DFT results

the reaction H2O* → OH* + H* on Ru(10-15) precovered with 8.9 O per nm², 1.35 nm² cell / harmonic transition-state theory on rev-vdW-DF2 (remark: this method missed its lab check on clean surfaces' barriers; the layer rearranges into a higher form than its reference, and a lower one may exist; the search may have missed a lower arrangement of the layer) / log10 of the forward rate constant in s⁻¹ (200 °C): -0.2 / log10 of the forward rate constant in s⁻¹ (300 °C): 2.2 / log10 of the forward rate constant in s⁻¹ (400 °C): 3.9 / log10 of the backward rate constant in s⁻¹ (300 °C, per site at unit coverages): 5.4 / log10 of the reaction probability per collision from the gas (300 °C, if the layer doesn't block it): -6.3
HCOO(a) → CO2(a) + H(a) on the Mo(110) facet / harmonic transition-state theory on rev-vdW-DF2 (remark: this method missed its lab check on barriers) / log10 of the forward rate constant in s⁻¹ (200 °C): 7.9 / log10 of the forward rate constant in s⁻¹ (300 °C): 8.9 / log10 of the forward rate constant in s⁻¹ (400 °C): 9.6 / log10 of the backward rate constant in s⁻¹ (300 °C, per site at unit coverages): 6.6